First-principles data

When GeBiSbSe₄ (R3m) is calculated with DFT-LDA (remark: doubtful: the gap is so narrow that the bands may be inverted), the conduction-band effective mass is 0.16 mₑ. We ran Tersoff (force field) on the (10-11) surface of C4Si (R-3m) (9.5 Å film) and found that its specific surface energy is 1.77 J/m². We ran DFT (PBEsol) on MnFe₃Co₂Ni₁₀ (Pmm2) (close pair) and found that its electronic DOS in a window of about ±0.4 eV centered on the Fermi energy is 0.932 states/eV per atom, its spin polarisation of the electronic states near the Fermi level is -29.85 %, its net magnetic moment of the simulation cell (spin only) is 20.18 μB and its largest on-site spin moment is 2.835 μB. We ran DFT (PBE) on V₂WTi(110) (Fm3̄m) (8.7 Å film) (remark: doubtful: it includes the strain energy of another functional's geometry) and found that its specific surface energy is 2.33 J/m².